Computed values

At the DD-RSH-CAM level, cobalt at the niobium position in ferroelectric lithium metaniobate (remark: this charge state isn't settled) shows a nearest-neighbour distance dNN of Co (neighbour: O), charge -1 of 1.83 Å, a Co dopant offset from the lattice site at q = -1 of 0.17 Å, a nearest-neighbour distance dNN of Co (neighbour: O), charge -3 of 2.04 Å, a Co dopant offset from the lattice site at q = -3 of 0.06 Å, a nearest-neighbour distance dNN of Co (neighbour: O), charge -4 of 2.03 Å and a Co dopant offset from the lattice site at q = -4 of 0.05 Å.

According to DD-RSH-CAM, cobalt at the yttrium position in YAG (yttrium aluminium garnet) [Ia-3d] (remark: this charge state isn't settled) has a nearest-neighbour distance dNN of Co (neighbour: O), charge +4 of 1.86 Å and a Co dopant offset from the lattice site at q = +4 of 0.76 Å.

According to hybrid DFT (HSE06), a cobalt interstitial in ferroelectric lithium metatantalate has a nearest-neighbour distance dNN of Co (neighbour: O), charge +4 of 1.82 Å, a nearest-neighbour distance dNN of Co (neighbour: O), charge +3 of 1.88 Å, a nearest-neighbour distance dNN of Co (neighbour: O), charge +2 of 2.04 Å and a nearest-neighbour distance dNN of Co (neighbour: O), charge +1 of 2.11 Å.

At the DFT (r2SCAN) level, interstitial Co in HfZrO4 [Cmmm] shows a nearest-neighbour distance dNN of Co (neighbour: O), charge +4 of 1.86 Å, a nearest-neighbour distance dNN of Co (neighbour: O), charge +3 of 1.88 Å and a nearest-neighbour distance dNN of Co (neighbour: O), charge -1 of 1.90 Å.